According to TASK, Ga2Al2P3As(11-20) surface (space group No. 156) (9.7 Å thick) has an electron affinity χ of 3.41 eV.
At the HSE06 hybrid DFT level, Mg3SnSe4(1 0 0) surface (space group No. 121) (12.3 Å thick) shows an electron affinity χ of 5.08 eV.